{"formula": "Sr2Rh2ZnGa", "sg": "Ibam", "xc": "r²SCAN", "gallium 4p occupation number per atom": 2.1, "occupied Ga 4p band centre relative to E_F [eV]": -3.24}
{"formula": "Y4Rh2In5", "sg": "P2/m", "xc": "r²SCAN", "yttrium 4d occupation number per atom": 2.0, "occupied Y 4d band centre relative to E_F [eV]": -2.21, "rhodium 4d occupation number per atom": 8.4, "occupied Rh 4d band centre relative to E_F [eV]": -2.44, "indium 5s occupation number per atom": 1.1, "occupied In 5s band centre relative to E_F [eV]": -5.59}
{"formula": "C3H3Cu3I3N3", "sg": "Pnma", "xc": "r²SCAN+rVV10", "hydrogen 1s occupation number per atom": 0.6, "occupied H 1s band centre relative to the VBM [eV]": -8.11, "iodine 5p occupation number per atom": 5.5, "occupied I 5p band centre relative to the VBM [eV]": -3.18}
{"formula": "FeF2·2H2O", "sg": "C2/m", "xc": "r²SCAN+U+rVV10", "fluorine 2p occupation number per atom": 5.7, "occupied F 2p band centre relative to the VBM [eV]": -5.23}
{"formula": "KZnSbSe3", "sg": "P21/m", "xc": "r²SCAN+rVV10", "antimony 5p occupation number per atom": 2.4, "selenium 4p occupation number per atom": 4.9, "occupied Se 4p band centre relative to the VBM [eV]": -2.16}
{"formula": "Y3Ir3In2Sn", "sg": "Amm2", "xc": "r²SCAN", "yttrium 4d occupation number per atom": 2.0, "occupied Y 4d band centre relative to E_F [eV]": -2.62, "iridium 5d occupation number per atom": 8.2, "occupied Ir 5d band centre relative to E_F [eV]": -2.40, "indium 5s occupation number per atom": 1.1, "occupied In 5s band centre relative to E_F [eV]": -6.08}
{"formula": "Fr2NaCdF6", "sg": "Fm-3m", "xc": "r²SCAN", "cadmium 4d occupation number per atom": 9.8, "occupied Cd 4d band centre relative to E_F [eV]": -5.69, "fluorine 2p occupation number per atom": 5.7, "occupied F 2p band centre relative to E_F [eV]": -1.40}
{"formula": "NdRh3B2", "sg": "P6/mmm", "xc": "r²SCAN", "neodymium 5d occupation number per atom": 2.1, "occupied Nd 5d band centre relative to E_F [eV]": -3.04, "rhodium 4d occupation number per atom": 8.2, "occupied Rh 4d band centre relative to E_F [eV]": -3.25, "boron 2p occupation number per atom": 2.4, "occupied B 2p band centre relative to E_F [eV]": -4.20}